Task: estimate the optB88-vdW result for a sheet of α-MoO3 in Pnma (1 layer).
Answer: CBM depth below vacuum 7.1 eV
Experimentally, MoO3 (Pnma) has an electron affinity of 6.4 eV.